First-principles data

Within MACE-MPA-0 (machine-learned potential), a W-on-Mn substitution (WMn) (next to 7 Al and 5 Mn) in gamma2-Mn5Al8 (R3m, #160) (1 of 10 replaced) is found to have a substitution energy E_sub of 0.5 eV.
Within HSE06, a Zn-on-Pt substitution (ZnPt) in trigonal Pt2Al3 (P-3m1, #164) (1 of 18 replaced) is found to have a substitution energy E_sub of 2.7 eV.
Within PBEsol, Si substituting for P in Sn3PO4F3 (R3) (1 in 4) is found to have a substitution energy E_sub of 0.7 eV.
A Sr-on-Ba substitution (SrBa) in cubic BaLa2O4 (Fd-3m, #227) (1 of 4 replaced) was studied in HSE06 (remark: doubtful: it includes the strain energy of another functional's geometry), where its substitution energy E_sub equals 0.0 eV.